formula	space group	case	theory	remark	result
m-ZrO2	-	Pd_Zr, charge +1, spin 1/2, about C1 symmetry, nucleus: Zr with 7 O at 2.04 to 2.30 Å, 4.78 Å from the atom with the most spin	r2SCAN on HSE06 geometries	not checked against measurements; a lower, rearranged state exists	e²qQ/h (⁹¹Zr) -27.7 MHz
HfZrO4	Pc	C on O's site next to Mg on Hf's site, polar orthorhombic phase, Hf and Zr in alternate (001) planes, charge -1, spin 1/2, on the O site with 2 Hf and 1 Zr at a mean 2.11 Å, about C1 symmetry, nucleus: Zr with 7 O at 2.02 to 2.28 Å and 1 C at 2.54 Å, 2.54 Å from the atom with the most spin	HSE	-	e²qQ/h (⁹¹Zr) 23.0 MHz; nuclear quadrupole coupling asymmetry η 0.56; integrated spin magnetization in the atom's Voronoi volume 0.020 electrons; d-projected spin magnetization within the atom's PAW sphere 0.013 electrons